Computed values

r2SCAN gives an O atom (bonded to 3 Ga; 3.15 Å from the defect) at interstitial H (charge +1; as a hydroxyl; nearest metals Ga at 2.4 Å, Ga at 2.5 Å, Ga at 2.5 Å, Zn at 3.0 Å and Ga at 3.1 Å) in amorphous gallium zinc oxide with an atomic Ga:Zn ratio of 5:1 (remark: not checked against measurements; a learned potential made the glass; without the cell's charged background, about 0.2 eV higher per unit of positive charge; with the core hole its sign may differ) an O 1s XPS binding energy shift (initial-state approximation) referenced to the mean of all O sites in the defect-free film of 0.78 eV and an initial-state oxygen 1s core-electron binding energy minus that of the same atom without the defect of 0.27 eV.

r2SCAN gives the 24 Zn atoms in amorphous mixed oxide of indium, gallium and zinc in the atomic proportions 1:3:2 (defect-free, quenched sample 6) (remark: such values missed their lab check; a learned potential made the glass) a mean absolute ⁶⁷Zn quadrupolar coupling constant C_Q over all sites of 22.2 MHz, an average magnitude of C_Q(⁶⁷Zn) for the 15 Zn atoms bonded to 4 O of 23.7 MHz and an average magnitude of C_Q(⁶⁷Zn) for the 9 Zn atoms bonded to 5 O of 19.7 MHz.

r2SCAN + T-matrix and Boltzmann transport gives Ir on Al's site in wurtzite AlN (P63mc) (charge -1, 3 unpaired electrons, no free-carrier scattering, averaged over directions) (remark: this method missed its lab check on dopants that give free carriers; the defect's scattering is probably a little low; leaves out scattering by the defect's spin or reorientation) a defect density required to reduce the lattice thermal conductivity by 10% at 300 K of 1.9e+18 cm⁻³ and a defect density required to reduce the lattice thermal conductivity by 50% at 300 K of 4e+19 cm⁻³.

ωB97M-V//ωB97X-D3(BJ) predicts that the gas-phase dissociation MgCp(vinyl)⁺ → MgCp + C2H3⁺ (remark: not checked against measurements) has a reaction energy for dissociation at 0 K of 3.43 eV.